DFT results

| compound | symmetry | system | method | remark | result |
|---|---|---|---|---|---|
| cubic strontium iron copper oxide Sr2FeCuO6 | #225 | -1.2% strain applied along the [111] axis | PBEsol | - | cell length a 7.600 angstrom; density 5.912 g cm⁻³; mean nearest-neighbour distance 2.026 angstrom; shortest Sr–neighbor distance in the first coordination shell 2.669 angstrom; d_max from Sr to its first coordination shell 2.701 angstrom |
| monoclinic In4BSb5 | #8 | - | PBE | - | ⟨d⟩ from the B site to its 4 NNs 2.425 angstrom |
| tetragonal thorium nickel phosphide ThNi2P2 | #129 | - | PBEsol | - | V/N 14.7 Å³/atom |
| trigonal magnesium zinc oxide Mg2ZnO3 | #164 | ε_biax = +2.4% in the (0001) plane | LDA | without LO-TO splitting | ω_max(Γ) 607 cm-1 |
| monoclinic GeSi9C4 | #8 | - | r2SCAN | - | V/N 14.2 Å³/atom |
| HfZr3Se8 | P-3m1 | +1.6% biaxial strain in the (0001) plane | GFN1-xTB (tight binding) | doubtful: it relaxed to a cell whose proportions differ from the given one's by over 8%; without LO-TO splitting | ω_max(Γ) 209 cm-1 |
| monoclinic titanium orthosilicate | #5 | ε_biax = +2% in the (010) plane | optB88-vdW | doubtful | harmonic average of the effective mass of holes over crystal directions 2.027 m_e |
| monoclinic Bi4PO4I | #12 | ε_biax = -0.75% in the (001) plane | PBEsol | - | d_max from O to its first coordination shell 2.406 angstrom; lattice strain perpendicular to the (001) planes 0.582 % |
| SnGeSe2 | - | sheet, +3% biaxial strain in its plane | r²SCAN+rVV10 | - | elastic strain energy 10.86 meV per atom; mean normal membrane stress (tension positive) 2.436 N/m |
| hcp La | P63/mmc | started as hcp | CHGNet 0.3.0 (machine-learned potential) | - | second-order elastic constant C11 17.92 GPa; second-order elastic constant C12 27.58 GPa; second-order elastic constant C13 14.08 GPa; second-order elastic constant C33 30.00 GPa; second-order elastic constant C44 2.47 GPa |
| orthorhombic lead tin titanium oxide Pb2SnTiO6 | #38 | - | PBE | - | formation energy -1.86 eV atom⁻¹ |
| TaHf2NbGe4 | Pmmm | - | PET-OMat-S (machine-learned potential) | - | bulk elastic modulus 131 GPa |
| orthorhombic intermetallic AgMo3 | #65 | - | SevenNet-l3i5 (machine-learned potential) | - | formation energy 0.23 eV atom⁻¹ |
| trigonal MoHfSi2C4 | #156 | - | r2SCAN | - | cell length a 3.224 angstrom; c lattice constant 10.96 angstrom; density 6.371 g cm⁻³; mean nearest-neighbour distance 1.942 angstrom; shortest Hf–neighbor distance in the first coordination shell 2.079 angstrom; d_max from Hf to its first coordination shell 2.233 angstrom |
| monoclinic rubidium titanium chromium oxide Rb2Ti3CrO9 | #12 | - | PBE+U | - | cell length a 19.55 angstrom; b lattice parameter 3.818 angstrom; c lattice constant 12.12 angstrom; lattice angle β of the conventional cell 107.2 ° |
| hexagonal MoTiS2Te2 | #187 | ε_biax = +0.75% in the (0001) plane | LDA | - | V/N 20.9 Å³/atom |